Simulation summary

Crystal; Space group; Method; Remark; Energy of mixing from W2MoC3 and W2NbC3 in the Cm structure [meV/atom]
W₄NbMoC₆; #8; SCAN; doubtful: it includes the strain energy of another functional's geometry; -0.737